Calculated properties

[r2SCAN+rVV10] Si(111) covered by 1 ML H (one per top Si atom), etch step (*Si)SiHF2 → *SiH + SiF2(g) (SiF2 leaving), in-plane supercell area: 1.15 nm2 (remark: this method missed its lab check on barriers): barrier height = 2.27 eV, E_a,rev (from the adsorbed products) = 0.71 eV
[HSE06-D3(BJ)//r2SCAN+rVV10] α-cristobalite SiO2(101) with 4.9 single silanols per nm², reaction O-SiH2(NEt2)* + NH2 → O-SiH2(NEtCHMe)* + NH3 (hydrogen abstraction by a radical; following O-H* + SiH2(NEt2)2 → O-SiH2(NEt2)* + HNEt2; the grafted Si is bonded to one O of the surface), 1.63 nm² cell (remark: not checked against measurements; depends by tenths of an eV on whether the radical is hydrogen-bonded; depends on whether the radical takes a hydrogen bond): E(TS) − E(adsorbed reactants) = 0.14 eV, relative energy of the TS (separated reactants = 0) = 0.02 eV, E_a,rev (from adsorbed products) = 0.87 eV, largest energy rise from any state to any later state along the reaction coordinate, including product desorption = 0.16 eV